Simulation summary

[HSE06] Rb2Pb3O7 in P31m: calculated direct band gap = 1.81 eV
[r2SCAN] Tl2Fe2Mo2O13 in P312, no. 149: calculated direct band gap = 0.38 eV
[r²SCAN+rVV10] K2Mg(CO3)2 in R-3m: calculated direct band gap = 4.87 eV
[HSE06] KNaPdAs2 in Cmcm: calculated direct band gap = 1.49 eV